Simulation summary

When the (010) surface plane of CaZrSi2 (Amm2, No. 38) (4.1 Å film) is calculated with MACE-MPA-0 (machine-learned potential), the surface energy is 1.3 J/m^2. We ran PBE+D3(BJ) on a 2D form of β-gallium monosulfide (P6_3/mmc, No. 194) (4 layers) and found that its IP is 5.8 eV. When GaS (P63/mmc) is measured, the ionisation energy is 6.5 eV.